DFT results

With r²SCAN, we obtain for a (101) slab of orthorhombic Sm₃GaC (space group Pnma, No. 62) an E_surf of 1.08 J m-2.
With r²SCAN, we obtain for a (11-21) slab of trigonal Ti₆C (space group P-31m, No. 162) an E_surf of 2.28 J m-2.
With r²SCAN, we obtain for a (001) slab of tetragonal ScNi₂Ge₃ (space group I4/mmm, No. 139) (nonmagnetic calculation) an E_surf of 1.22 J m-2.
Calculations on a (001) slab of monoclinic CdBi (space group C2/m, No. 12) with r2SCAN+D4 yield an E_surf of 0.25 J m-2.